Simulation summary

polar orthorhombic (Pca21) ZrO$_2$ with Er on 6.25% of the cation sites and compensating vacancies on 1.56% of the O sites, (111) thin film, in-plane biaxial strain -2%, one Zr$_{30}$Er$_2$O$_{63}$ quasirandom supercell, homogeneous ferroelectric switching along the Pbcm path in which O²⁻ penetrates the cation planes
functional: HSE06 on r2SCAN+rVV10 geometries
remark: 4f levels left out
calculated bandgap (at the transition state): 4.57 eV

amorphous In-Ga-Zn oxide (In:Ga:Zn = 1:1:2), In atom (with a share of the trapped electrons; neighbours O at 2.15, 2.15, 2.22 and 2.31 Å; H at 2.37 Å; nearest metal Ga at 2.74 Å; 2.03 Å from the defect) at an O vacancy holding one H (charge -1; as H on metal; the missing O was bonded to 1 In, 1 Ga and 2 Zn; nearest metals In at 2.0 Å, Zn at 2.0 Å, Zn at 2.1 Å, Ga at 2.2 Å and Zn at 3.4 Å)
functional: r2SCAN
remark: not checked against measurements; a learned potential made the glass; metals trap two of the electrons, and in HSE06 such forms are almost never as stable as charge +1; without the cell's charged background, about 0.2 eV higher per unit of positive charge; with the core hole its sign may differ
initial-state In 1s core-level binding energy shift relative to the In average in the defect-free film: 0.28 eV
initial-state contribution to the In 1s binding energy shift, referenced to the same atom with no defect present: -0.01 eV

amorphous oxide of In and Ga in the atomic ratio 2:1, O atom (bonded to 2 In and 2 Ga; 3.97 Å from the defect) at an O vacancy holding one H (charge -1; as H on metal; the missing O was bonded to 2 In and 1 Ga; nearest metals Ga at 1.9 Å, In at 2.1 Å, In at 2.3 Å, In at 3.2 Å and Ga at 3.3 Å)
functional: HSE06 on r2SCAN geometries
remark: such values missed their lab check; a learned potential made the glass; metals trap two of the electrons, and in HSE06 such forms are almost never as stable as charge +1
electric quadrupole coupling constant C_Q of the O-17 nucleus: -1.98 MHz

Zn$_2$SnO$_4$ (P$_{4122}$):In_Zn 6.25%, 1.5×10²¹ cm⁻³, uncharged dopants in a regular array, each next to 6 oxygen atoms, r2SCAN lattice as before doping, point symmetry 2 at the dopant, SOC ignored
functional: HSE06 on r2SCAN geometries
remark: not checked against measurements; another form is close in energy, and other methods may prefer it
Fermi level position above the CBM: 1.435 eV

single Mg adatom on the Ir(100) surface
functional: transition-state theory on r2SCAN+rVV10
remark: this method missed its lab check on barriers
surface-diffusion hop rate per path, lowest-barrier direction, 25 °C: 35 s⁻¹
surface-diffusion hop rate per path, lowest-barrier direction, 100 °C: 6200 s⁻¹
surface-diffusion hop rate per path, lowest-barrier direction, 250 °C: 2.2e+06 s⁻¹
surface-diffusion hop rate per path, lowest-barrier direction, 400 °C: 5.8e+07 s⁻¹

Co(0001) (clean surface), Cl atom (bonded to 3 Co of the surface) of the adsorbed product of the step SiCl4 → SiCl3* + Cl*, θ = 1.19 nm⁻²
functional: PBEsol ΔSCF on r2SCAN+rVV10 geometries
remark: not checked against measurements; the product may have lower forms
Cl 2p3/2 binding energy shift relative to Cl bonded to Si in gas-phase SiCl$_4$ (work function of the adsorbate-free surface added): -2.91 eV

amorphous In-Ga-Zn oxide (In:Ga:Zn = 3:1:1), O atom (bonded to 1 In and 2 Zn; to 2 In and 2 Zn without the defect; 2.84 Å from the defect) at an O vacancy with one H 3.9 Å away (charge +1; as H on metal; the missing O was bonded to 1 In and 3 Zn; the metals nearest to the vacant site are Zn at 2.0 Å, Zn at 2.1 Å, Zn at 2.4 Å, In at 2.5 Å and In at 3.0 Å)
functional: HSE06 on r2SCAN geometries
remark: such values missed their lab check; a learned potential made the glass; the sign means little, as η is near 1
electric quadrupole coupling constant C_Q of the O-17 nucleus: -2.97 MHz

wurtzite AlN (P63mc), Ge on Al's site next to Si on Al's site, charge +1, spin 1/2, about Cs symmetry
functional: PBEsol on HSE06 geometries
remark: this charge is never the stable one
total spin-up minus spin-down population of the Al atoms: 0.13 electrons
total spin-up minus spin-down population of the Ge atoms: 0.28 electrons
total spin-up minus spin-down population of the N atoms: 0.57 electrons
total spin-up minus spin-down population of the Si atoms: 0.03 electrons

amorphous oxide of In and Zn in the atomic ratio 2:1, O atom (neighbours Zn at 2.07 Å (which has 4 O), In at 2.14 Å (6 O), In at 2.18 Å (5 O), In at 2.25 Å (5 O)), no defects, quench #3, broadening = 1 eV, energy calibrated to expt. ZnO peak
functional: LAK with a full core hole on r2SCAN geometries
remark: not checked against measurements; a learned potential made the glass
O K-edge absorption cross section at the 1st of 3 peaks: 1.20 Mb
σ$_{peak}$ (O K-edge, 2nd of 3 peaks): 0.56 Mb
σ$_{abs}$ at the 3rd of 3 O K-edge peaks: 0.48 Mb

low-cristobalite SiO$_2$(101) (single-silanol coverage: 4.9 nm⁻²), band of the umbrella of CH3 bonded to Si (3 modes per cell) at the reacting site before the step O-SiMe3* + SiCl4 → O-SiCl3* + SiMe3Cl (earlier: SiMe3(NMe2) binds at O-H and loses NMe2 as HNMe2), in-plane cell area of 1.6 nm²
functional: PBEsol
remark: such values missed their lab check in r2SCAN+rVV10
intensity-weighted average harmonic wavenumber: 1216 cm-1

amorphous mixed oxide of indium, gallium and zinc in the atomic proportions 5:1:6, O atom (neighbours Zn at 1.97 Å (which has 5 O), Zn at 1.99 Å (5 O), Zn at 2.01 Å (5 O), In at 2.17 Å (5 O); 2.9 Å from the defect) at an O vacancy holding one H (charge 0; as H on metal; the missing O was bonded to 1 In, 1 Ga and 2 Zn; nearest metals Ga at 1.6 Å, In at 2.0 Å, Zn at 2.6 Å, Zn at 2.7 Å and Zn at 2.7 Å)
functional: r2SCAN
remark: not checked against measurements; a learned potential made the glass; it may ionize in a larger cell; this form is never the stable one in HSE06
A$_{iso}$(¹⁷O): -43.7 MHz
¹⁷O hyperfine principal value (smallest in magnitude): -32.9 MHz
oxygen-17 principal hyperfine parameter A of intermediate magnitude: -33.0 MHz
largest-magnitude principal value of the ¹⁷O hyperfine tensor: -65.3 MHz

gaseous CuFCl, name: chlorofluorocopper
functional: G0W0@ωB97X-D3(BJ)//ωB97X-D3(BJ)
remark: not checked against measurements
electron binding energy of occupied level 13, numbered downward from the highest with degenerate levels taken together: 35.5 eV

amorphous In-Ga-Zn oxide (In:Ga:Zn = 10:1:1), Zn atom (bonded to 4 O; 3.71 Å from the defect) at an O vacancy (charge 0; the missing O was bonded to 2 In and 1 Ga; nearest metals In at 1.7 Å, Ga at 1.8 Å, In at 2.6 Å, Zn at 3.7 Å and Ga at 3.8 Å)
functional: HSE06 on r2SCAN geometries
remark: such values missed their lab check; a learned potential made the glass
⁶⁷Zn NQCC (C_Q): -26.2 MHz

HfZrO4 (Pc), La on Hf's site next to Y on Hf's site, polar orthorhombic phase, Hf and Zr in alternate (001) planes, charge 0
functional: r2SCAN
remark: such values missed their lab check
initial-state O 1s BE shift vs. pristine bulk (one atom, 1.5 Å from defect center): 3.03 eV
initial-state O 1s BE shift vs. pristine bulk (one atom, 1.8 Å from defect center): 0.00 eV
initial-state O 1s BE shift vs. pristine bulk (one atom, 2.2 Å from defect center): -0.20 eV
initial-state O 1s BE shift vs. pristine bulk (one atom, 2.7 Å from defect center): 2.84 eV
initial-state O 1s BE shift vs. pristine bulk (one atom, 2.8 Å from defect center): -0.18 eV
initial-state O 1s core-level binding-energy shift relative to the perfect crystal (single atom 2.9 Å from the defect center, lower value of the 2 inequivalent sites at that distance): -0.29 eV

gas-phase ligand exchange between Ti(C$_2$H$_5$)Cl$_3$ and Zn(C$_2$H$_5$)$_2$ to form Ti(C$_2$H$_5$)$_2$Cl$_2$ and Zn(C$_2$H$_5$)Cl
functional: PBE0-D3(BJ)//ωB97X-D3(BJ)
remark: not checked against measurements
ΔH$_r$(T = 298 K): 8.1 kJ/mol

amorphous In-Ga oxide (In:Ga = 1:5), O atom (bonded to 3 Ga; 2.72 Å from the defect) at an O vacancy holding one H (charge +1; as H on metal; the missing O was bonded to 1 In and 2 Ga; nearest metals Ga at 1.7 Å, In at 2.2 Å, Ga at 2.8 Å, Ga at 3.0 Å and Ga at 3.3 Å)
functional: HSE06 on r2SCAN geometries
remark: such values missed their lab check; a learned potential made the glass; includes a lasting rearrangement of the glass
electric quadrupole coupling constant C_Q of the O-17 nucleus: 5.48 MHz

niobium disilicide (P6$_2$22), La dissolved, rich limits from the elemental reference phases or the onset of spontaneous vacancy formation, neglecting secondary compound phases
functional: r2SCAN
remark: this method missed its lab check
equilibrium activation energy Q for diffusion via Si vacancies in the Nb-rich limit, measured from its lowest-energy site: 1.35 eV
activation energy for Si-vacancy-mediated diffusion at equilibrium under Si-rich conditions, referenced to the most stable site: 3.71 eV

anatase (titanium dioxide), Ca at an interstitial site, at the lowest point of the migration energy curve
functional: PBEsol
remark: a rival form or path lies close; not checked against measurements
Ω$_{rel}$ for q = +2 with E$_F$ at the valence-band maximum: 15.2 Å³
ΔV$_{rel}$ (q = +2, E$_F$ = E$_C$): 12.8 Å³

amorphous oxide of Ga and Zn in the atomic ratio 5:1, O atom (bonded to 2 Ga and 1 Zn; 3.59 Å from the defect) at interstitial H (charge -1; as H on metal; nearest metals Zn at 1.7 Å, Ga at 1.7 Å, Zn at 2.8 Å, Ga at 3.1 Å and Ga at 3.1 Å)
functional: LAK on r2SCAN geometries
remark: such values missed their lab check; a learned potential made the glass; usually not the lowest form at this charge
electric quadrupole coupling constant C_Q of the O-17 nucleus: 4.89 MHz

amorphous In-Ga-Zn oxide (In:Ga:Zn = 3:1:2), O atom (bonded to 2 In, 1 Ga and 1 Zn; 3.99 Å from the defect) at interstitial H (charge +1; as a hydroxyl; nearest metals Zn at 2.4 Å, In at 2.5 Å, Zn at 2.7 Å, In at 2.8 Å and Ga at 2.8 Å)
functional: LAK on r2SCAN geometries
remark: such values missed their lab check; a learned potential made the glass; the sign means little, as η is near 1
electric quadrupole coupling constant C_Q of the O-17 nucleus: 2.13 MHz

cubic La2O3 (Ia-3), N on O's site
functional: r2SCAN
no. of unpaired e⁻ (charge +5): 0.0
no. of unpaired e⁻ (charge +4): 1
no. of unpaired e⁻ (charge +3): 0.0
no. of unpaired e⁻ (charge +2): 1
no. of unpaired e⁻ (charge 0): 1
no. of unpaired e⁻ (charge -1): 0.0

anatase TiO$_2$ (I41/amd) doped with Zr on 6.25% of the Ti sites (1.8×10²¹ cm⁻³), neutral dopants in a periodic supercell, undoped r2SCAN lattice parameters, without SOC
functional: LAK on r2SCAN geometries
remark: not checked against measurements
CB velocity ratio (doped/undoped, corrected for zone folding, at the E$_F$ expected for 1 e⁻ per dopant): 1.02
unfolded conduction band (CB) weight at the Fermi level for an electron density equal to the dopant density: 93 %
projection of the conduction band onto Zr atoms at the Fermi energy for one electron per dopant atom: 0.6 %
conduction-band character from the original atom on the dopant site before substitution, at the one-electron-per-dopant Fermi level: 6.0 %

ferroelectric orthorhombic hafnium oxide, complex formed by a Zr-on-Hf substitution and an Y-on-Hf substitution, charge 0, spin 1/2, about C1 symmetry, nucleus: Zr with 7 O at 2.04 to 2.25 Å, part of the defect, 4.38 Å from the atom with the most spin
functional: r2SCAN on HSE06 geometries
remark: the electron may be partly the host's own; the isotropic part lacks core polarization; in a test radical the isotropic part was over 25% off the all-electron value
anisotropic component (A∥ − A$_{iso}$)/2 of the ⁹¹Zr hyperfine tensor: -0.18 MHz

bare TiN(100) surface, surface Ti atom (bonded to 5 N, and to B of the adsorbate; level with the adsorbate-free surface's top heavy atom) beside the adsorbed product of the step B2H6 → H* + B2H5* (B2H6 dissociates at its B-H bond), θ = 0.86 nm⁻²
functional: RPBE ΔSCF on r2SCAN+rVV10 geometries
remark: its lab check passed, but had no case like this; its calibration, in a metal, may not carry over; the product may have lower forms
Ti 2p3/2 BE (vs. E$_F$, one-point calibration to experiment): 454.83 eV